compound & space group & case & theory & r²SCAN adsorption energy E_ads of molecularly adsorbed H2O [eV] \\
\hline
C54 titanium digermanide (311) & - & - & r2SCAN meta-GGA & -1.05 \\
Hf5MoSi4 (hafnium molybdenum silicide) & P4/m, no. 83 & (201) surface & r2SCAN meta-GGA & -1.11 \\
Co-Pd compound Co4Pd5 & I4/mmm, no. 139 & (301) surface & r2SCAN meta-GGA & -0.57 \\
Ti-Zn-Ga compound Ti2ZnGa3 & Cmmm, no. 65 & (131) surface & r2SCAN meta-GGA & -0.76 \\
Bi2AsS (10-17) & R-3m, no. 166 & - & r2SCAN meta-GGA & -0.38 \\
La3Pt4In7 & C2/m & (112) surface & r2SCAN meta-GGA & -0.88 \\
Zr5As2Te4 & R-3m & (0001) surface & r2SCAN meta-GGA & -0.09 \\
FeCo2B & Pnma & (110) surface & r2SCAN meta-GGA & -0.67 \\
GaTi3N2 (gallium titanium nitride) & P63/mmc, no. 194 & (10-10) surface & r2SCAN meta-GGA & -0.80 \\
CuCr2Te4 (copper chromium telluride) & Fd-3m, no. 227 & (100) surface & r2SCAN meta-GGA & -0.80 \\
Hf5Ge2Si2 (010) & Pnma, no. 62 & - & r2SCAN meta-GGA & -1.19 \\
La2Ni4ZnSi3 & P-4m2 & (112) surface & r2SCAN meta-GGA & -0.82 \\
B2 ScIr & Pm-3m & (110) surface & r2SCAN meta-GGA & -0.87 \\
V-Cr-Ir compound V3CrIr4 & P4/mmm, no. 123 & (201) surface & r2SCAN meta-GGA & -1.03 \\
Rh-Pb compound RhPb2 & I4/mcm, no. 140 & (110) surface & r2SCAN meta-GGA & -0.26 \\
Fe2Co13 & C2/m & (010) surface & r2SCAN meta-GGA & -0.58 \\
WFeB (tungsten iron boride) & Pnma, no. 62 & (210) surface & r2SCAN meta-GGA & -0.97 \\
Cr3AlC2 (chromium aluminum carbide) & P63/mmc, no. 194 & (10-10) surface & r2SCAN meta-GGA & -0.65 \\
Ti3Ta2MoB4 & P2/m & (012) surface & r2SCAN meta-GGA & -1.17 \\
L10 CoPt (101) & P4/mmm, no. 123 & - & r2SCAN meta-GGA & -0.56 \\
Nb3C (niobium carbide) & Pmmn, no. 59 & (010) surface & r2SCAN meta-GGA & -1.15 \\
hexagonal Mn3Ge (0001) & - & - & r2SCAN meta-GGA & -0.36 \\
Fe3Co & P4/mmm & (100) surface & r2SCAN meta-GGA & -0.45 \\
Zr5N2 (zirconium nitride) & C2/c, no. 15 & (100) surface & r2SCAN meta-GGA & -1.20 \\